| compound | space group | system | experiment | theory | remark | result |
|---|---|---|---|---|---|---|
| B2 PdMn | Pm$\bar{3}$m | - | - | LAK | - | magnetic moment 2.2 μB per atom |
| LiBaF$_{3}$ | Pm$\bar{3}$m | Li$_{i}^{×}$ defect, pure-element reservoirs, 40-atom supercell | - | DFT (LDA) | doubtful: it includes the strain energy of another functional's geometry | formation energy 3.3 eV |
| CdGeZn2Sn2O8 | C2/m | - | - | SevenNet-0 (machine-learned potential) | doubtful: the cell and its end members may not have kept one structure | energy of mixing from CdZnSnO4 and GeZnSnO4 in the Imma structure -7.601 meV/atom |
| NiRhCuAl | Pmm2 | - | - | DFT (PBEsol) | - | volume 12 Å³ per atom |
| B1 TaC | - | - | - | DFT (PBEsol) | - | density of states within about 0.4 eV of the Fermi level 0.319 states/eV per atom |
| HfWO$_{5}$ | Pm | N$_{O}$ defect (site 2 of 5), 5% N substitution | - | DFT (PBEsol) | - | density of states within about 0.4 eV of the Fermi level 0.187 states/eV per atom |
| Hf$_{3}$Ge$_{2}$(100) surface | P4/mbm | t$_{film}$ = 3.5 Å | - | DFT (r2SCAN) | doubtful: it includes the strain energy of another functional's geometry | surface energy 2.3 J/m² |
| Sn$_{2}$BiNbO$_{6}$ | R3 | atomically thin sheet, 2-layer slab | - | DFT (LDA) | doubtful | electron affinity 3.3 eV |
| ordered TiGe$_{0.5}$Si$_{1.5}$ | C222 | Ga$_{Si}$ defect (site 1 of 3), 16.7% Ga substitution | - | DFT (r2SCAN) | - | density of states within about 0.4 eV of the Fermi level 0.416 states/eV per atom |
| Cu$_{2}$TeS$_{2}$Se$_{2}$ | Fmm2 | atomically thin sheet, 2-layer slab | - | PBE+D3(BJ) | - | mean distance to the nearest neighbour 2.371 Å; height between the outermost atoms 8.374 Å; mean spacing of the layers 5.451 Å |
| ordered AlSb$_{0.75}$As$_{0.25}$ | P$\bar{4}$3m | - | - | PET-MAD-S 1.6 (machine-learned potential) | - | volume 28 Å³ per atom |
| TiSnS$_{4}$ | C2/m | atomically thin sheet, 2-layer slab | - | DFT (LDA) | doubtful | density of states within about 0.2 eV of the Fermi level 0.223 states/eV per atom |
| TiTaNbC$_{3}$(110) surface | I4mm | t$_{film}$ = 4.4 Å | - | MACE-MPA-0 (machine-learned potential) | - | surface energy 2.0 J/m² |
| TaMoTe$_{3}$Se | - | atomically thin sheet | - | WC | doubtful | density of states within about 0.4 eV of the Fermi level 0.591 states/eV per atom |
| BiPO$_{4}$(100) surface | Cmcm | t$_{film}$ = 10.5 Å | - | DFT (r2SCAN) | - | ionization energy 7.6 eV |
| InGa2Al3AsP5 | Cm | - | - | GFN1-xTB (tight binding) | - | volume 22 Å³ per atom |
| C15 TiCo$_{2}$ | - | Mn$_{Ti}$ defect, sublattice concentration 1/8 | - | TPSS | - | spin polarisation near the Fermi level -25.19 %; net spin moment of the cell 11.57 μB; largest spin moment on one atom 3.111 μB |
| Ta$_{2}$CrSi$_{6}$ | C222 | - | - | DFT (PBE) | - | density of states within about 0.2 eV of the Fermi level 0.387 states/eV per atom |
| IrSi$_{2}$(111) surface | Fm$\bar{3}$m | t$_{film}$ = 16.4 Å | - | DFT (PBEsol) | - | work function 5.0 eV |
| nisbite (NiSb$_{2}$) | - | (010) facet, t$_{film}$ = 12.5 Å | - | DFT (r2SCAN) | - | surface energy 0.8 J/m² |
| cubic YSn$_{3}$(111) surface | - | t$_{film}$ = 13.4 Å | - | DFT (r2SCAN) | - | work function 3.9 eV |
| BN | P$\bar{6}$m2 | atomically thin sheet, 5-layer slab | - | SCAN | - | ionization energy 6.0 eV |
| TiTaSiGe | Pmmn | - | - | DFT (PBE) | - | density 8.579 g/cm³; mean distance to the nearest neighbour 2.580 Å; lattice constant a 3.621 Å; lattice constant b 4.655 Å; lattice constant c 7.569 Å; mean distance from Ta to its 12 nearest neighbours 2.857 Å |
| rutile GeO2 | P42/mnm | (100) surface, 6.6 Å film | bulk GeO2 (rutile, P42/mnm): band gap 4.68 eV | HSE06@PBE | - | calculated band gap 4.0 eV |